According to PET-OMat-S (machine-learned potential), orthorhombic molybdenum ruthenium silicide (MoRuSi) (No. 62) has an E_form of -0.39 eV per atom. According to RPA@r2SCAN, trigonal Co2C (dicobalt carbide) (No. 162) has an E_form of 0.28 eV per atom. When Co2C (orthorhombic, Pnnm) is measured, the formation enthalpy is 4 kcal/mol (298 K). At the DFT-r2SCAN level, trigonal titanium indium oxide (Ti6In2O) (No. 164) (initial space group C2/m) shows an E_form of -0.85 eV per atom. At the DFT-r2SCAN level, trigonal titanium nickel silicide (TiNi2Si6) (No. 164) shows an E_form of -0.33 eV per atom. At the DFT-r2SCAN level, ScTiPbN (P-3m1) shows an E_form of -1.20 eV per atom. At the PET-MAD-S 1.6 (machine-learned potential) level, Rb2ScAlF4Cl4 (I4/mmm) shows an E_form of -3.05 eV per atom. According to DFT (LDA), monoclinic HfMgO7Si2 (No. 5) (remark: doubtful: it includes the strain energy of another functional's geometry) has an E_form of -3.40 eV per atom. According to DFT-r2SCAN, BaCa3S4 (Cmmm) (Imma order) has an E_form of -2.39 eV per atom. According to DFT-HSE06, trigonal Mo2NbSe4Te2 (No. 156) (remark: doubtful: it includes the strain energy of another functional's geometry) has an E_form of -0.67 eV per atom. At the DFT-r2SCAN level, PbCdSeTe (P2/m) shows an E_form of -0.52 eV per atom. At the DFT-r2SCAN level, tetragonal intermetallic NiCoSn4 (No. 97) shows an E_form of 0.03 eV per atom. According to DFT (LDA), tetragonal potassium magnesium hydride (K2MgH4) (No. 139) has an E_form of -0.40 eV per atom. At the rev-vdW-DF2 level, tetragonal vanadium niobium oxide (VNbO4) (No. 115) (remark: doubtful: it includes the strain energy of another functional's geometry) shows an E_form of -2.49 eV per atom. According to rev-vdW-DF2, trigonal STe7V2W2 (No. 156) has an E_form of -0.26 eV per atom. According to DFT (LDA), hexagonal PbSSeZn (No. 186) (remark: doubtful: it includes the strain energy of another functional's geometry) has an E_form of -0.46 eV per atom. According to r2SCAN+rVV10, SbAs3Se6 (P21/m) (remark: doubtful: it includes the strain energy of another functional's geometry) has an E_form of -0.15 eV per atom. According to PET-OMAD-S (machine-learned potential), BiAsS3 (R3m) (remark: doubtful: it includes the strain energy of another functional's geometry) has an E_form of -0.21 eV per atom. At the DFT-PBEsol level, trigonal intermetallic PtAg3Au3In5 (No. 156) shows an E_form of -0.04 eV per atom. According to WC, monoclinic barium silver antimonide (Ba3Ag2Sb4) (No. 12) (remark: doubtful: it includes the strain energy of another functional's geometry) has an E_form of -0.73 eV per atom. According to DFT-PBEsol, AlB2-type tungsten diboride (No. 191) has an E_form of -0.13 eV per atom. At the BEEF-vdW level, LiSnH (P21/m) shows an E_form of -0.09 eV per atom. At the r2SCAN+rVV10 level, tetragonal intermetallic TiV5Cr2 (No. 139) shows an E_form of 0.10 eV per atom. At the AM05 level, tetragonal intermetallic Ru2PtNiAl4 (No. 99) (remark: doubtful: it includes the strain energy of another functional's geometry) shows an E_form of -0.76 eV per atom. According to PET-MAD-S 1.6 (machine-learned potential), alpha-krypton difluoride (remark: doubtful: it includes the strain energy of another functional's geometry) has an E_form of -0.05 eV per atom. Experimentally, KrF2 (solid) has a formation enthalpy of 15.5 kJ/mol (298 K). According to DFT-PBEsol, BeSiN2 (Pca21) has an E_form of -1.26 eV per atom. According to DFT-r2SCAN, hexagonal C2GaMo4P (No. 187) has an E_form of -0.19 eV per atom. At the r2SCAN+rVV10 level, monoclinic yttrium magnesium silicide (Y2Mg3Si2) (No. 12) shows an E_form of -0.50 eV per atom. At the DFT-r2SCAN level, tetragonal intermetallic HfPtIn5 (No. 123) shows an E_form of -0.27 eV per atom. At the optB88-vdW level, monoclinic Co2NiSe4 (No. 12) (remark: doubtful: it includes the strain energy of another functional's geometry) shows an E_form of -0.20 eV per atom. According to DFT-PBEsol, orthorhombic strontium copper indium selenide (SrCu3InSe4) (No. 40) has an E_form of -0.64 eV per atom. At the HSE06+D3(BJ) level, monoclinic Ag2F8Sb (No. 12) (remark: doubtful: it includes the strain energy of another functional's geometry) shows an E_form of -1.72 eV per atom. At the r2SCAN+rVV10 level, trigonal GeIn2MgO5 (No. 156) shows an E_form of -1.71 eV per atom.